DFT results

crystal, space group, case, theory, remark, result
Ba3In2P4O16, P2_1/c, temperature: 600 K, r2SCAN, -, force from third-order IFCs as % of that from second-order IFCs at classical thermal displacements 19; percent of heat-carrying phonon scattering due to four-phonon processes 24; percentage of lattice thermal conductivity from wave-like tunnelling 52
BaAgScTe3 (barium silver scandium telluride), Cmcm, -, r²SCAN+rVV10, -, "RMS atomic displacement (Sc, a axis, 298 K) 0.111 Å; rms displacement of Sc along the b axis at 298 K 0.113 Å; r.m.s. amplitude of thermal vibration of Sc along the c-axis at T = 298 K 0.114 Å; RMS atomic displacement (Te, a axis, 298 K) 0.107 Å; rms displacement of Te along the b axis at 298 K 0.109 Å; r.m.s. amplitude of thermal vibration of Te along the c-axis at T = 298 K 0.104 Å"
tetragonal BiOBr, P4/nmm, electrons, r²SCAN + SOC, -, maximum PF/τ at 300 K with a Seebeck coefficient of at least 100 μV/K in magnitude 4.1 ×10¹⁰ W/(m K² s)
Ti-Mn-Pt-Al compound TiMnPtAl, F-43m, -, r2SCAN, -, average LO phonon energy 43 meV
BaSrZn2O2Te2, P3m1, -, r2SCAN, -, specific heat cv at 298 K 0.286 J/g·K
Ca3WO6 (calcium tungsten oxide), R-3, positive charge carriers (holes), r²SCAN + SOC, "The holes are so heavy that they may hop rather than move in bands, which the calculation assumes", maximum S²σ/τ at 300 K 16 ×10¹⁰ W/(m K² s); maximum S²σ/τ at 600 K 21 ×10¹⁰ W/(m K² s); maximum S²σ/τ at 900 K 20 ×10¹⁰ W/(m K² s)
Ca5Te4S, Immm, electron carriers, r²SCAN + SOC, -, thermoelectric power at 600 K and a carrier density of 1e+18 cm⁻³ -578 uV/K; thermoelectric power at 600 K and a carrier density of 1e+19 cm⁻³ -381 uV/K; thermoelectric power at 600 K and a carrier density of 1e+20 cm⁻³ -192 uV/K; thermoelectric power at 600 K and a carrier density of 1e+21 cm⁻³ -63 uV/K
YPd2Bi, Fm-3m, holes, HSE06 + SOC, -, thermoelectric power at 900 K and a carrier density of 1e+18 cm⁻³ 12 uV/K; thermoelectric power at 900 K and a carrier density of 1e+19 cm⁻³ 13 uV/K; thermoelectric power at 900 K and a carrier density of 1e+20 cm⁻³ 17 uV/K; thermoelectric power at 900 K and a carrier density of 1e+21 cm⁻³ 43 uV/K